Simulation summary

Task: estimate the LDA result for the (010) face of magnesium tin zinc oxide (MgSnZn2O4) (Cm) (5.0 Å slab).
Answer: E_vac − E_CBM 3.02 eV

Q: What does r2SCAN+rVV10 give for a two-dimensional crystal of scandium indium sulfide (ScInS3) (Cmc2_1) (1L)?
A: The E_vac − E_CBM is 4.42 eV.

Q: What does r2SCAN+D3(BJ) give for a sheet of PoBiBr (P3m1) (1 layer) (remark: doubtful)?
A: The E_vac − E_CBM is 3.77 eV.

Q: What does r2SCAN+rVV10 give for the Al3 Ga1 N2 P2(11-20) surface (P3m1) (7.0 Å slab)?
A: The E_vac − E_CBM is 3.74 eV.

Task: estimate the HSE12s result for the Cd6 S2 Se3 Te1(10-10) surface (P31m) (19.3 Å slab).
Answer: E_vac − E_CBM 4.17 eV

Q: What does r2SCAN+D3(BJ) give for the (100) surface of Sr2TiO3F2 (P4/nmm) (7.5 Å film)?
A: The E_vac − E_CBM is 2.20 eV.

Task: estimate the r2SCAN result for the (110) face of gallium tin telluride (Ga2SnTe) (I-42d) (13.1 Å slab).
Answer: E_vac − E_CBM 4.00 eV

Q: What does r2SCAN give for the (100) face of barium sulfide (BaS3) (Aea2) (10.3 Å slab)?
A: The E_vac − E_CBM is 3.04 eV.